MoO(HCl)NCl<sub>3</sub>_ads → MoONCl<sub>3</sub>_ads + HCl_ads on Mo<sub>2</sub>N(001) (β phase, Mo/N surface termination)
functional: optB88-vdW//rev-vdW-DF2
remark: this method puts whole depositions too far uphill
ΔE<sub>r</sub> (each adsorbed species calculated separately): -0.11 eV

loss of one H atom from adsorbed CH<sub>2</sub>CC to the Mo(111) surface, leaving CHCC* and H*
functional: r²SCAN+rVV10//rev-vdW-DF2
remark: not checked against measurements
ΔE<sub>r</sub> (each adsorbed species calculated separately): -0.11 eV

2×1-reconstructed Si<sub>0.5</sub>Ge<sub>0.5</sub>(100) surface, one F per dimer atom, etch step F(g) → F (on the site's own Si), with the surface's Si-Si parted (the first reaction of F• near the Si-Ge back bond of (*Ge)(*Si)SiF2; once the site has reacted with 1 F2), site where one silicon atom initially binds F, F, Si and Ge at 1.59, 1.59, 2.34 and 2.38 Å respectively, in-plane cell area 1.22 nm²
functional: RPBE//r²SCAN+rVV10
remark: not checked against measurements; one random arrangement of the alloy
E(product) − E(separated reactants): -3.71 eV

reaction Ni(iPr-dad)* → Ni* + iPr-dad* on Ni(111), iPr-dad: 1,4-diisopropyl-1,4-diazabutadiene
functional: optB88-vdW//rev-vdW-DF2
remark: this method puts whole depositions too far uphill
ΔE<sub>r</sub> (each adsorbed species calculated separately): 0.46 eV

AlH(CH<sub>3</sub>)I(a) → AlHI(a) + CH<sub>3</sub>(a) at the Al-terminated Al<sub>3</sub>Ta(110) surface
functional: r²SCAN+rVV10//rev-vdW-DF2
remark: this method puts whole depositions too far uphill
ΔE<sub>r</sub> (each adsorbed species calculated separately): 0.77 eV

clean (0001) surface of ruthenium, reaction HfCpCl3 → Hf(C5H5)Cl2* + Cl* (HfCpCl3 = trichloro(cyclopentadienyl)hafnium) at a full inhibitor layer of butanethiol (bound by BuSH → C4H9S* + ½ H2; 5.7 per nm²), less one molecule per cell,, surface cell area 1.57 nm²
functional: optB88-vdW//r²SCAN+rVV10
remark: not checked against measurements; the inhibitors move aside, over an unknown barrier
reaction energy before product desorption, relative to the separated reactants: 0.16 eV

reaction HiPr-amd* → iPr-amd* + H* on Co/Si-terminated CoSi2(110), HiPr-amd: N,N'-diisopropylacetamidine, iPr-amd: N,N'-diisopropylacetamidinate
functional: r²SCAN+rVV10//rev-vdW-DF2
remark: not checked against measurements
ΔE<sub>r</sub> (each adsorbed species calculated separately): -0.20 eV

loss of one Cl atom from adsorbed AlHCl to the Co(0001) surface, leaving AlH* and Cl*
functional: r²SCAN+rVV10//rev-vdW-DF2
remark: this method puts whole depositions too far uphill
ΔE<sub>r</sub> (each adsorbed species calculated separately): -0.38 eV